Calculated properties

Formula & Case & Functional & Remark & Result \\
\hline
Mo(CH2CHCH2)Cp(CO)2 adsorbed on Mo(321) precovered with 1.8 (Cp) per nm² & surface cell area 1.67 nm² & rev-vdW-DF2 & an adsorbate's ring lies on the surface, and has nearly left its metal; it may split as it lands & longest C-C bond length within the adsorbate 1.46 Å; Mo-H bond length within the adsorbate 2.17 Å; longest C-O bond length within the adsorbate 1.33 Å \\
Hf(CpH)(NH2)Cp adsorbed on Hf/N-terminated HfN(100) & - & rev-vdW-DF2 & - & longest C-C bond length within the adsorbate 1.55 Å; Hf-N bond length within the adsorbate 2.23 Å \\